Task: estimate the HSE06 on r2SCAN geometries result for an O atom (bonded to 1 In and 2 Ga; 3.32 Å from the defect) at an O vacancy (charge +2; the missing O was bonded to 3 In and 1 Ga; nearest metals In at 2.4 Å, In at 2.6 Å, Ga at 2.7 Å, In at 3.0 Å and Zn at 3.6 Å) in low-density amorphous InGaZnO4 (4.75 g/cm³) (remark: such values missed their lab check; a learned potential made the glass; the structure isn't a minimum in HSE06; includes a lasting rearrangement of the glass).
Answer: ¹⁷O quadrupole coupling C_Q (eQV_zz/h) 3.74 MHz

Task: estimate the transition-state theory on optB88-vdW//r2SCAN+rVV10 result for the reaction MoF6 → MoF5* + F* at a full inhibitor layer of bis(dimethylamino)dimethylsilane (bound by SiMe2(NMe2)2 + H* → SiC4H12N* + C2H7N; 2.1 per nm²), less one molecule per cell, on a-SiO2 (4.1 OH/nm²) (supercell area 1.45 nm², p_gas = 10 Pa) (remark: not checked against measurements; its electronic state is in doubt; one patch of a glass that a learned potential made; the reference layer relaxed to a lower form; the slab has a lower form; with estimated vibrations).
Answer: log10 of the forward rate constant from the adsorbed state (s⁻¹) at 400 °C -0.5